Calculated properties

Crystal; Symmetry; Functional; Remark; Result
La2CuSiAl6; P4mm; HSE06; doubtful; density of electronic states g(E) within roughly 0.2 eV on either side of the Fermi level 0.429 states/eV per atom
BaAgAuGa2; Imm2; PET-OMat-S (machine-learned potential); -; lowest optical-branch frequency at the BZ center (negative for an imaginary mode) 41.78 cm-1
HfGe; P21/m; r2SCAN; -; "density of electronic states g(E) within roughly 0.4 eV on either side of the Fermi level 0.335 states/eV per atom; maximum phonon frequency at Γ (simulation cell) 246.0 cm-1"
SnIn3Sr2; Cm; BEEF-vdW; -; density of electronic states g(E) within roughly 0.2 eV on either side of the Fermi level 0.437 states/eV per atom